Compound, Space group, System, Functional, Result, lab value
Ca2GeTe4, P21/m, -, PBEsol, softest optical mode frequency at q = 0 (negative if unstable) -54.78 cm^-1, -
MgCdZn2O4, No. 25, -, MACE-MPA-0 (machine-learned potential), softest optical mode frequency at q = 0 (negative if unstable) 72.90 cm^-1, -
alpha-UH2O4, -, -, r2SCAN+D3(BJ), "softest optical mode frequency at q = 0 (negative if unstable) 54.66 cm^-1; orientationally averaged electronic relative permittivity ε_r,∞ 3.887; direction-averaged n(0) 1.972", "UH2O4 (β, Pbca): refractive index 1.78 (at 589 nm, greatest principal value)"
RaSrBiSbO6, No. 216, -, PET-MAD-S 1.6 (machine-learned potential), softest optical mode frequency at q = 0 (negative if unstable) -154.3 cm^-1, -
TlBiCl6, No. 166, -, PET-OMat-S (machine-learned potential), softest optical mode frequency at q = 0 (negative if unstable) -49.22 cm^-1, -
Sc4Ir2Zn, No. 166, -, PET-OMat-S (machine-learned potential), softest optical mode frequency at q = 0 (negative if unstable) 75.52 cm^-1, -
2H-germanium carbide, -, (0001) in-plane biaxial strain of -0.75%, PBEsol, "softest optical mode frequency at q = 0 (negative if unstable) 150.4 cm^-1; orientationally averaged electronic relative permittivity ε_r,∞ 7.884; direction-averaged n(0) 2.808; birefringence n_∥ − n_⊥ relative to the optic axis 0.082", -
FePdSe4, No. 14, -, PBEsol, softest optical mode frequency at q = 0 (negative if unstable) 85.18 cm^-1, -